formula & symmetry & case & method & remark & formation enthalpy [eV] \\
\hline
InSb₂O₄Br & No. 123 & neutral In vacancy (V_In), 32 atoms per supercell, pure elements as reference & hybrid DFT (HSE06) & doubtful: it includes the strain energy of another functional's geometry & 6.6 \\
Sr₂TiAlO₆ & No. 225 & neutral Sr vacancy (V_Sr), 40 atoms per supercell, pure elements as reference & r2SCAN+rVV10 & doubtful: it includes the strain energy of another functional's geometry & 10.3 \\
ZrPtSSe3 & Pm & neutral S-on-Pt antisite, 24-atom cell, from the pure elements & vdW-DF-cx & doubtful: it includes the strain energy of another functional's geometry & 2.0 \\
Hf₂CuAs₄ & No. 115 & neutral Cu vacancy (V_Cu), 28 atoms per supercell, pure elements as reference & DFT (PBEsol) & - & 0.4 \\
PdSbF₆ & No. 225 & neutral Pd vacancy (V_Pd), 32 atoms per supercell, pure elements as reference & PET-MAD-S 1.6 (machine-learned potential) & - & -0.6 \\
BaMg₃La₂ & No. 123 & neutral La vacancy (V_La), 24 atoms per supercell, pure elements as reference & hybrid DFT (HSE06) & doubtful: it includes the strain energy of another functional's geometry & 1.8 \\
MgZn3W4O16 & P2 & neutral O vacancy (site 1 of 8), 24-atom cell, from the pure elements & DFT (PBEsol) & - & 6.0 \\
MgY₄Te₅ & No. 87 & neutral Y self-interstitial (Yᵢ), 30 atoms per supercell, pure elements as reference & DFT (PBEsol) & - & 2.0 \\
Ti₂Nb₃Ta₂C₇ & No. 8 & neutral Ta on the Ti site (Ta_Ti) (site 2 of 2), 42 atoms per supercell, pure elements as reference & vdW-DF-cx & doubtful: it includes the strain energy of another functional's geometry & 0.6 \\
Ca₅P₃H & No. 193 & neutral interstitial Ar (Arᵢ), 36 atoms per supercell, pure elements as reference & r2SCAN+rVV10 & - & 3.7 \\
Pb₄Cd₃SnSe₈ & No. 6 & neutral Pb vacancy (V_Pb) (site 3 of 4), 32 atoms per supercell, pure elements as reference & DFT (LDA) & doubtful: it includes the strain energy of another functional's geometry & 2.1 \\
LaAg2Al3 & P6/mmm & neutral Ag vacancy, 36-atom cell, from the pure elements & DFT (PBEsol) & - & 0.8 \\
ScCu₆Si₂ & No. 123 & neutral interstitial O (Oᵢ), 36 atoms per supercell, pure elements as reference & DFT (r2SCAN) & - & -1.6 \\
NaCuZr₂F₁₁ & No. 2 & neutral Zr self-interstitial (Zrᵢ), 30 atoms per supercell, pure elements as reference & DFT (r2SCAN) & - & -3.1 \\
ZrNbSe₂Te₂ & No. 10 & neutral Se vacancy (V_Se), 24 atoms per supercell, pure elements as reference & SOGGA & doubtful: it includes the strain energy of another functional's geometry & 2.0 \\
PtBr₂I₂ & No. 2 & neutral Br vacancy (V_Br) (site 2 of 2), 30 atoms per supercell, pure elements as reference & DFT (r2SCAN) & doubtful: it includes the strain energy of another functional's geometry & 1.0 \\
GaAl₃N₄ & No. 9 & neutral Al vacancy (V_Al) (site 2 of 3), 32 atoms per supercell, pure elements as reference & DFT (r2SCAN) & doubtful & 9.1 \\
Nb₂BGe & No. 194 & neutral Ge on the B site (Ge_B), 32 atoms per supercell, pure elements as reference & PET-OMAD-S (machine-learned potential) & - & 2.3 \\
W₃Mo & No. 225 & neutral Mo on the W site (Mo_W) (next to 4 Mo and 4 W), Mo-rich limit, 32-atom supercell & MS-B86bl & doubtful: it includes the strain energy of another functional's geometry & 0.0 \\
GeSeTe & No. 5 & neutral Ge vacancy (V_Ge), 36 atoms per supercell, pure elements as reference & MACE-MPA-0+D3(BJ) (machine-learned potential) & - & 1.2 \\
Ag₉Zn₂Al & No. 123 & neutral Ag vacancy (V_Ag) (site 3 of 4), 24 atoms per supercell, pure elements as reference & r2SCAN-L & doubtful: it includes the strain energy of another functional's geometry & 0.5 \\
TiPt₄S₃Se₇ & No. 156 & neutral Se on the S site (Se_S) (site 3 of 3), 45 atoms per supercell, pure elements as reference & rev-vdW-DF2 & doubtful: it includes the strain energy of another functional's geometry & 0.3 \\
AgIn2 & Fm-3m & neutral N interstitial, 24-atom cell, In-rich & DFT (LDA) & doubtful: it includes the strain energy of another functional's geometry & 1.9 \\
Zn₂Ga₃Al₆ & No. 166 & neutral Ga on the Zn site (Ga_Zn), 44 atoms per supercell, pure elements as reference & DFT (r2SCAN) & - & 0.1 \\
V₂SnO₆ & No. 162 & neutral interstitial Li (Liᵢ), 27 atoms per supercell, pure elements as reference & AM05 & doubtful: it includes the strain energy of another functional's geometry & -1.0 \\
ScVPd₁₄ & No. 123 & neutral Pd vacancy (Vac_Pd) (site 2 of 5), 32 atoms per supercell, pure elements as reference & DFT (PBEsol) & - & 1.2 \\
NbMoN2 & Pmma & neutral N vacancy (next to 4 Mo and 2 Nb), 32-atom cell, from the pure elements & OFR2 & doubtful: it includes the strain energy of another functional's geometry & 2.6 \\
Ti₄NiAgAl₆ & No. 44 & neutral Al vacancy (V_Al) (site 3 of 6), 24 atoms per supercell, pure elements as reference & DFT (PBEsol) & - & 2.3 \\
Sn3BiTe4 & R-3m & neutral Sn interstitial, 32-atom cell, from the pure elements & hybrid DFT (HSE06) & doubtful: it includes the strain energy of another functional's geometry & 1.7 \\
Hf2ZrTaFe8 & P3m1 & neutral Fe-on-Hf antisite (next to 12 Fe, 3 Hf and 1 Zr), 36-atom cell, from the pure elements & r2SCAN+rVV10 & - & 0.9 \\
CaZr₃N₄ & No. 194 & neutral Zr vacancy (V_Zr) (site 2 of 2), 48 atoms per supercell, pure elements as reference & PET-OMat-S (machine-learned potential) & - & 4.5 \\
Ni₃AgIn₂ & No. 187 & neutral Ag on the Ni site (Ag_Ni), 36 atoms per supercell, pure elements as reference & DFT (r2SCAN) & - & 0.5 \\